According to HSE06+D3(BJ), ordered TiTaS0.5Se3.5 (P3m1, no. 156) has a DOS within ~0.4 eV of EF of 0.317 states/eV per atom.
According to r2SCAN meta-GGA, MnBi2FeO6 (R-3, no. 148) has a calculated density of 8.692 g/cm³, an avg. NN distance rNN of 2.037 angstrom, a lattice parameter a of 5.647 angstrom, a unit-cell parameter c of 12.96 angstrom and an average distance from the Mn site to its 6 nearest neighbors of 1.928 angstrom.
At the HSE06 hybrid DFT level, Sr2MgTe3 (P-3m1, no. 164) (P-3m1-type order, 17% pairs of dissimilar atoms) shows a ΔEf of -1.58 eV per atom.
At the HSE06 hybrid DFT level, GdCo2Ge2 (I4/mmm, no. 139) shows a magnetization M of 0.00 μB/atom.
At the HSE06 hybrid DFT level, Sr2PtIn3Ga4 (P-4m2, no. 115) shows a calculated Eg of 0.00 eV.
At the GW (G0W0 from PBEsol) level, ordered W0.5Mo0.5AsBr (P3m1, no. 156) (+2% (0001) biaxial strain, out-of-plane dimension fixed) shows a calculated Eg of 0.83 eV.
At the GAM level, PbSn4Se5 (C2/m) (+2.4% biaxial strain in the (001) plane) shows a cell volume per atom of 32.0 A^3/atom.
According to HSE12s, ScMgAg2Au3 (C2) has a DOS within ~0.2 eV of EF of 0.354 states/eV per atom.